First-principles data

When cubic ErAuAl (F-43m) is calculated with MACE-MPA-0 (machine-learned potential), the longitudinal speed of sound in a polycrystal is 3.210 km/s, the transverse speed of sound in a polycrystal is 1.451 km/s and the elastic Debye temperature is 169.3 K.

We ran PBE on rhombohedral SrAl2ZrO6 (R32) (remark: doubtful: it includes the strain energy of another functional's geometry) and found that its formation energy is -2.94 eV/atom.

We ran LDA on monoclinic Bi4PO4I (C2/m) (under biaxial strain of +2% in the (010) plane) and found that its calculated smallest direct gap is 0.356 eV.

When rhombohedral TiYAl2O6 (R32) is calculated with MACE-MPA-0 (machine-learned potential), the formation energy is -3.13 eV/atom.

When tetragonal ordered Zr0.75Ti0.25O2 (P-4m2) is calculated with PBEsol, the volume is 10.8 Å³/atom.

We ran BLYP on rhombohedral MgNiFe4O8 (R3m) (under biaxial strain of -1.6% in the (0001) plane) (remark: not the ground state) and found that its density of states within about 0.4 eV of the Fermi level is 0.928 states/eV per atom, its spin polarisation near the Fermi level is -3.15 % and its largest spin moment on one atom is 3.752 μB.

When trigonal Mg2FeClBr5 (P3m1) is calculated with HSE06, the calculated band gap is 0.00 eV.

When orthorhombic Ru5Pt3 (Pmm2) (uniaxial strain ∥ [100]: -2%) is calculated with PBE, the longest distance from Pt to its first shell of neighbours is 2.881 Å and the mean transverse strain is 0.566 %.

We ran rigid-ion Morse (force field) on tetragonal ordered Ba0.5Ca0.5TiO3 (P4mm) (remark: doubtful) and found that its bulk modulus is 168 GPa.

We ran PBEsol on rhombohedral ordered Ga0.5Al1.5O3 (R-3) (under biaxial strain of -1% in the (0001) plane) and found that its energy relative to the unstrained cell is 3.273 meV/atom and its mean in-plane stress, positive in tension is -5.265 GPa.

We ran MACE-MPA-0 (machine-learned potential) on orthorhombic V4CN3 (Pmmm) and found that its shear modulus (Hill average) is 126.0 GPa and its Young's modulus (Hill average) is 332.2 GPa.

We ran r2SCAN on InAl2N3 (Cmc21) and found that its mean electron effective mass is 0.28 m_e.

We ran PBEsol on tetragonal Pb2SnTiO6 (P4/mmm) (remark: doubtful) and found that its mean electron effective mass is 0.70 m_e.

When tetragonal BaAg2Se2 (I4/mmm) is calculated with PBE, the volume is 25.5 Å³/atom.

We ran r2SCAN on trigonal Ta6CN2 (P312) (under biaxial strain of +0.8% in the (10-10) plane) and found that its density of states within about 0.2 eV of the Fermi level is 0.288 states/eV per atom, its energy relative to the unstrained cell is 2.970 meV/atom and its mean in-plane stress, positive in tension is 4.424 GPa.

We ran AM05 on orthorhombic Ga4AsBi3 (Amm2) (remark: doubtful: it includes the strain energy of another functional's geometry) and found that its formation energy is 0.00 eV/atom.